Calculated properties

## WBa3N3 [#63]
MACE-MPA-0 (machine-learned potential) results
bulk modulus K: 45 GPa

## GaAu3Mn [#11]
SevenNet-0 (machine-learned potential) results
bulk modulus K: 106 GPa

## RhNiHf2 [#123]
PBEsol results
bulk modulus K: 179 GPa

## CdRbCl2Br [#123]
CAM-B3LYP results
bulk modulus K: 33 GPa

## Al4BAs5 [#119]
GFN1-xTB (tight binding) results
bulk modulus K: 79 GPa

## In4Ni3Pt2 [#156]
MACE-MPA-0 (machine-learned potential) results
bulk modulus K: 99 GPa

## Sn2Au2Co [#156]
PET-OMat-S (machine-learned potential) results
remark: doubtful: it relaxed to a cell whose proportions differ from the given one's by over 8%
bulk modulus K: 69 GPa

## Ge4STe3 [#160]
r2SCAN results
bulk modulus K: 35 GPa

## BiSF [#129], lattice parameters set to YSF values
HSE06 results
bulk modulus K: 156 GPa

## CrIr2 [C2/m]
r2SCAN results
bulk modulus K: 349 GPa

## ZnHg5Se5Te [#25]
Stillinger-Weber (force field) results
bulk modulus K: 52 GPa

## Y2AsSb [#164]
PET-MAD-S 1.6 (machine-learned potential) results
bulk modulus K: 66 GPa

## LiCuPdLa [#160]
PET-OMat-S (machine-learned potential) results
bulk modulus K: 57 GPa

## γ-MnO2 [C2/m]
r2SCAN results
remark: not the ground state
bulk modulus K: 179 GPa
measured: MnO2 (phase not stated): bulk modulus = 340 GPa (polycrystal, adiabatic, Birch-Murnaghan fit, initial density 4.31 g/cm3, shock-wave Hugoniot)

## Hf2OsIn [P4/mmm]
r2SCAN results
bulk modulus K: 132 GPa

## Ga2CuTi [#63]
r2SCAN results
bulk modulus K: 126 GPa

## NiZrSi3 [#65]
PBEsol results
bulk modulus K: 159 GPa

## SrCa3Co2Ag2N2 [Fmmm]
r2SCAN results
bulk modulus K: 78 GPa

## CoTiF6 [Fm-3m], on the lattice of MnTiF6
PBEsol results
bulk modulus K: 63 GPa

## Bi2LaO4I [#123]
r2SCAN results
bulk modulus K: 66 GPa

## ZrMnNi6 [P4/mmm]
r2SCAN results
bulk modulus K: 180 GPa

## TiBaP2 [#166], lattice parameters set to BaHfP2 values
PET-OMat-S (machine-learned potential) results
bulk modulus K: 52 GPa

## Sc5BiSe4 [Immm]
PBEsol results
bulk modulus K: 83 GPa

## Ba2GeTe3 [#164]
HSE06 results
bulk modulus K: 36 GPa

## AgBC4N4 [#215]
BLYP results
bulk modulus K: 34 GPa

## La2Pt5Si2 [P4/mmm], on the lattice of Y2Pt5Si2
PBEsol results
bulk modulus K: 216 GPa

## Hg2Al3GaTe8 [C2]
PET-OMAD-S (machine-learned potential) results
bulk modulus K: 29 GPa

## TaPb2ScO6 [#14]
MACE-MPA-0+D3(BJ) (machine-learned potential) results
bulk modulus K: 162 GPa

## W2Ta3CN4 [#156]
PET-OMat-S (machine-learned potential) results
bulk modulus K: 345 GPa

## PtRuCu2Al6 [P3m1]
MACE-MPA-0 (machine-learned potential) results
bulk modulus K: 130 GPa

## V2CTe [#194]
HSE06 results
bulk modulus K: 161 GPa

## ZrTiPt2Si2 [R3m]
HSE06 results
bulk modulus K: 178 GPa